First-principles data

formula, space group, case, functional, remark, result
Li2MgSiO4, P21/c, -, r2SCAN, -, density ρ 2.59 g/cm3; energy above the convex hull of competing phases -20 meV/atom; crystal binding energy relative to isolated atoms 5.43 eV per atom
Sr3Ca3IrPt2, No. 189, -, BEEF-vdW, -, average volume per atom 28.7 Å^3/atom
SrCu4Sn2, No. 140, (100) slab, PBE, -, electron work function 3.04 eV
CsN3, Pnma, -, r2SCAN+rVV10, -, computed band gap E_g 4.58 eV
CsCu4Au4, P4/mmm, (001) surface, PBE, -, electron work function 1.27 eV
Th7Ni3, No. 186, -, PBE, -, ΔE_f -0.28 eV per atom
high-temperature hexagonal barium aluminate, -, -, "a learned potential, on slabs that it relaxed and DFT didn't", -, "area-weighted surface energy of the Wulff shape (MLIP-relaxed slabs, no DFT relaxation) 1.51 J m⁻²; Wulff area fraction of the main facet family from slabs relaxed with a machine-learning potential but not with DFT 36 %; flatness of the Wulff polyhedron based on surface slabs relaxed only with a machine-learned force field 1.03; elongation of the Wulff construction from slabs optimized with a machine learning interatomic potential but not with DFT 1; sphericity of the equilibrium crystal shape from slabs relaxed with a machine-learning potential rather than DFT 0.94"
modderite (cobalt arsenide), -, (011) slab, "learned potential, on a structure that it relaxed and DFT didn't", -, "ΔE_H* (MLFF energy and relaxation, not DFT-relaxed) 0.03 eV; adsorption energy of HCOO predicted by a machine-learned interatomic potential on its own optimized structure, with no DFT optimization -0.43 eV; H adsorption energy minus HCOO adsorption energy from a machine-learned potential (geometry optimised with that potential, not DFT) 0.46 eV"
anion-first junction between AlInAs2 and underlying Al3GaAs2Sb2 held at −2% strain, -, -, LDA, positive if it keeps its carrier in the second material, VBM offset 0.283 eV; conduction band offset (CBO) -0.0172 eV
cation-first AlGa3As4 on −1% strained Ge, -, -, PBEsol, -, magnitude of the barrier strain 0.803 %
YPt2Si2, No. 129, interstitial hydrogen atom (H_i), r2SCAN, -, E_b of one added H atom -0.55 eV; relaxation volume Ω_rel of an interstitial hydrogen atom 1.9 Å3; ΔM_tot of the cell on adding one H atom 0.00 μ_B
"Al3InP4 (thickness 1.5 um, dopant conc. 2E+15 cm-3)", -, -, PBEsol, -, mixing energy relative to the binary end members 8.6 meV/atom
lithium tetrachlorozincate (Li2ZnCl4), No. 121, -, a fit to the RPA's screening (on r2SCAN's bands), -, range-separation parameter μ 1.24 Å⁻¹
MgHgGeS4, I-4, "(110) surface, against: ZnO", "HSE06, with the vacuum from r2SCAN+rVV10", -, HSE06 ionisation potential (IP) 7.11 eV; E_vac − E_C (HSE06) 4.44 eV
Sc2Hf, P-6m2, -, r2SCAN, -, density ρ 6.38 g/cm3; crystal binding energy relative to isolated atoms 4.67 eV per atom
"HKMG stack (HfN gate, 2.1 nm HfO2 HK, 0.5 nm SiO2 IL, contact plane containing 4 Mo, O plane containing 3 N)", -, -, PBEsol interface line-up with HSE06 oxide band edges, -, EWF 4.49 eV